{"compound": "CsAuCl4", "space_group": "C2/c", "method": "r2SCAN+rVV10", "Au quadrupolar coupling constant CQ (absolute value) [MHz]": 36.7, "frequency of the uppermost Au NQR line [MHz]": 19.8}
{"compound": "rhombohedral ThOsH₆", "space_group": "R3̄m, no. 166", "method": "DFT (r2SCAN)", "Os quadrupolar coupling constant CQ (absolute value) [MHz]": 52.1, "frequency of the uppermost Os NQR line [MHz]": 26.0}
{"compound": "Ca2Au2Ga3", "space_group": "C2/m", "method": "DFT (r2SCAN)", "Au quadrupolar coupling constant CQ (absolute value) [MHz]": 122, "frequency of the uppermost Au NQR line [MHz]": 63.7}
{"compound": "CuHg2GaSe4", "space_group": "I-42m", "method": "r2SCAN+rVV10", "Hg quadrupolar coupling constant CQ (absolute value) [MHz]": 86.5, "frequency of the uppermost Hg NQR line [MHz]": 43.3}
{"compound": "Y3CuZn", "space_group": "Cmcm", "method": "DFT (r2SCAN)", "Zn quadrupolar coupling constant CQ (absolute value) [MHz]": 0.557, "frequency of the uppermost Zn NQR line [MHz]": 0.159}
{"compound": "V2Ni5Ir2", "space_group": "P-1", "method": "DFT (r2SCAN)", "Ir quadrupolar coupling constant CQ (absolute value) [MHz]": 153, "frequency of the uppermost Ir NQR line [MHz]": 88.4}
{"compound": "monoclinic Ce₆Ru₂Hg", "space_group": "C2/m, no. 12", "method": "DFT (r2SCAN)", "Hg quadrupolar coupling constant CQ (absolute value) [MHz]": 86.9, "frequency of the uppermost Hg NQR line [MHz]": 46.1}
{"compound": "La2Ir2In3", "space_group": "C2/m", "method": "DFT (r2SCAN)", "Ir quadrupolar coupling constant CQ (absolute value) [MHz]": 380, "frequency of the uppermost Ir NQR line [MHz]": 190}
{"compound": "ZrNiRhIr", "space_group": "Pmmm", "method": "DFT (r2SCAN)", "Ir quadrupolar coupling constant CQ (absolute value) [MHz]": 225, "frequency of the uppermost Ir NQR line [MHz]": 122}
{"compound": "orthorhombic LaYGaGe", "space_group": "Amm2, no. 38", "method": "DFT (r2SCAN)", "Ge quadrupolar coupling constant CQ (absolute value) [MHz]": 23.3, "frequency of the uppermost Ge NQR line [MHz]": 3.58}
{"compound": "LaIrCuGe2", "space_group": "I-4m2", "method": "DFT (r2SCAN)", "Ir quadrupolar coupling constant CQ (absolute value) [MHz]": 300, "frequency of the uppermost Ir NQR line [MHz]": 150}
{"compound": "hexagonal Ba₃HfIr₂O₉", "space_group": "P6₃/mmc, no. 194", "method": "DFT (r2SCAN)", "Ir quadrupolar coupling constant CQ (absolute value) [MHz]": 833, "frequency of the uppermost Ir NQR line [MHz]": 417}